First-principles data

According to r2SCAN+rVV10 shifted to the HSE06 gap, hexagonal NaMgBr3 in P-6c2, hexagonal has an onset of direct absorption at 1 per μm of 5.46 eV, a theoretical onset above band gap of 0.02 eV, an onset of direct absorption at 10 per μm of 6.33 eV, a direct absorption at 589 nm of 0.00 per μm and an efficiency of an ideal solar cell 0.5 μm thick by direct absorption of 0.0 %. At the r2SCAN level, orthorhombic NiAsP in Pmn21, orthorhombic shows a volume of 15.0 Å³ per atom. According to r2SCAN+U, monoclinic Ra3U4O12 in C2/m, monoclinic has an energy above hull of 38 meV/atom and a density of 8.77 g/cm³. According to r2SCAN, SmPO4 in P6422 has a bulk over shear modulus of 1.90, a longitudinal sound speed of 6.46 km/s, a transverse sound speed of 3.59 km/s, a mean sound speed of 4.00 km/s, a Debye temperature of 483 K and a minimum lattice thermal conductivity of 1.2 W/(m K). At the r2SCAN+rVV10 level, orthorhombic BaBi2Se4 in Cmcm, orthorhombic shows a mean Bader basin volume (Ba) of 27.6 Å³, a mean Bader basin volume (Bi) of 23.7 Å³ and a mean Bader basin volume (Se) of 34.6 Å³. At the r2SCAN level, La2CrPd3As4 in P-4m2 shows a mean Bader charge (La) of 1.62 e, a mean Bader charge (Cr) of 0.69 e, a mean Bader charge (Pd) of -0.49 e and a mean Bader charge (As) of -0.62 e. According to r2SCAN, Rb2SrCuF6 in I4/mmm has an electron density of states mass of 32 m_e, an effective density of conduction states at 300 K of 4.6e+21 per cm³, a distance to the next conduction band of its spin of 2.92 eV, a hole density of states mass of 29 m_e, an effective density of valence states at 300 K of 4e+21 per cm³ and a distance to the next valence band of its spin of 0.72 eV. At the r2SCAN level, tetragonal CaRuBN in P4/nmm, tetragonal shows a quadrupole coupling size (Ru) of 12.8 MHz, a highest NQR line (Ru) of 3.85 MHz, a field gradient Vzz (B) of -2.29 ×10²¹ V/m², a field gradient's asymmetry (B) of 0.00, a quadrupole coupling size (B) of 2.24 MHz and a highest NQR line (B) of 1.12 MHz. At the r2SCAN level, tetragonal Y2NbRh5Ga2 in P4/mbm, tetragonal shows a colour CIELAB (L*) of 76, a colour CIELAB (a*) of 2, a colour CIELAB (b*) of 3 and a colour CIELAB (C*) of 4. According to r2SCAN, Na2Li2PaSe4 in C2/m has a magnetic moment of 0.11 μB per atom. At the r2SCAN level, tetragonal Ta4NbMn5 in P4/mmm, tetragonal shows a states at the Fermi level of 0.23 per eV per atom. According to r2SCAN shifted to the HSE06 gap, cubic Cs4NaPu3O12 in Im-3m, cubic has a refractive index at long wavelengths of 2.15, an electronic permittivity of 4.62, a refractive index at 589 nm of 2.32, an onset of direct absorption at 1 per μm of 2.52 eV, a theoretical onset above band gap of 0.28 eV and an onset of direct absorption at 10 per μm of 2.76 eV.